{"compound": "clean (110) surface of tungsten", "system": "C atom (in C4H4; bonded to H and 2 C, and to W of the surface) of reacted thiophene (split into C4H4 (on W) and S (on W)), at a coverage of 0.88/nm²", "method": "r2SCAN+rVV10", "remark": "other products may be lower", "bond length C-H [Å]": 1.09, "bond length C-C [Å]": 1.44, "bond length C-W (to the surface) [Å]": 2.27, "height above the adsorbate-free surface's top heavy atom [Å]": 2.3}
{"compound": "reaction Mo((CH3)3CN)2(N(CH3)2)2* → Mo((CH3)3CN)(N(CH3)2)2* + (CH3)3CN* on Mo(110) precovered with 9.1 NH per nm²", "system": "periodic surface cell of 1.75 square nanometres", "method": "rev-vdW-DF2", "remark": "this method missed its lab check on clean surfaces' barriers; the layer rearranges into a higher form than its reference, and a lower one may exist; it binds differently on the clean surface", "energy of the transition state less that on the clean surface, both relative to the gas [eV]": 4.54}
{"compound": "substitutional H on an O site in amorphous indium zinc oxide (In/Zn = 5/1)", "system": "site-averaged", "method": "HSE06 (relaxed in HSE06)", "remark": "a learned potential made the glass; not checked against measurements; only 10 of 21 sites gave a value; in r2SCAN it would probably ionise first at most sites", "lowest single-hop barrier (charge +1, H moves among the metals) [eV]": 1.52}
{"compound": "gas-phase dissociative electron attachment e⁻ + SiH3(Me-amd) → SiH2(Me-amd) + H⁻", "system": "Me-amd: N,N'-dimethylacetamidinato", "method": "PBE0-D3(BJ)//ωB97X-D3(BJ)", "remark": "not checked against measurements", "thermochemical threshold energy at 0 K [eV]": 3.08}
{"compound": "Hf0.5Zr0.5O2 + 6.25 at.% Ga (cation basis), orthorhombic Pbca, antipolar, with 1.56% of O sites empty to balance the dopant charge", "system": "in-plane cell vectors of the polar phase's (111) plane scaled by -1% biaxial strain, own orientation of lowest energy, one special quasi-random Hf15Zr15Ga2O63 cell", "method": "r2SCAN+rVV10", "volume per cation site [Å³]": 32.72, "mean in-plane stress (positive if tensile) [GPa]": -3.5}
{"compound": "clean Si(001)-(2×1) with its surface layer replaced by Ge", "system": "reaction P (adatom) + Ge (top layer) → P (top layer) + Ge (adatom) (incorporation of an adatom), 2.36 nm² simulation cell", "method": "r2SCAN+rVV10", "remark": "not checked against measurements", "incorporation energy (negative if favourable) [eV]": -0.56}
{"compound": "gas-phase dissociation SbH2(SiMe3) → SbH2 + SiMe3", "method": "ωB97M-V//ωB97X-D3(BJ)", "remark": "not checked against measurements", "bond dissociation energy at 0 K [eV]": 2.65}
{"compound": "a-SiO2 with an OH site density of 4.1 sites/nm²", "system": "reaction O-H* + Ru(acac)3 → O-Ru(acac)2* + Hacac (Ru(acac)3 = tris(acetylacetonato)ruthenium) at a full inhibitor layer of bis(dimethylamino)dimethylsilane (bound by SiMe2(NMe2)2 + H* → SiC4H12N* + C2H7N; 2.1 per nm²), less one molecule per cell,, 1.45 nm² periodic slab model", "method": "rev-vdW-DF2//r2SCAN+rVV10", "remark": "not checked against measurements; one patch of a glass that a learned potential made; the reference layer relaxed to a lower form; the slab has a lower form", "transition-state energy (relative to the separated reactants) [eV]": 0.26, "activation barrier (from the adsorbed state) [eV]": 1.35, "reaction energy (from the separated reactants to the adsorbed products) [eV]": -0.21, "reaction energy (from the separated reactants to the separated products) [eV]": 0.78}